Calculated properties

We ran r²SCAN molecular dynamics on one impact of a neutral 50 eV Ar atom on hydroxylated monoclinic HfO2(001), with 7.6 bridging OH per nm², after adding 7.6 HF per nm² (incident along the normal, aimed at a point 0.1 Å from the highest Hf atom, on a line that passes 0.70 Å from F at the top and 1.99 Å from H at the top, slab at 0 K) (remark: not checked against measurements; a longer run might end differently; an atom too slow to escape was removed all the same; one trajectory, not a mean) and found that its number of slab bonds broken and not re-formed between the remaining atoms after relaxation is 1 and its number of bonds formed anew between the slab's remaining atoms, relaxed structure is 0.00.